Calculated properties

Compound	Case	Theory	Remark	Shortest Br–La bond length, q = +1 [Å]	Distance of the Br atom from the lattice site, charge +1 [Å]	Shortest Br–La bond length, q = 0 [Å]	Distance of the Br atom from the lattice site, charge 0 [Å]
bixbyite La2O3	Br-for-O substitution	DD-RSH-CAM	this charge state isn't settled	2.77	0.63	2.77	0.62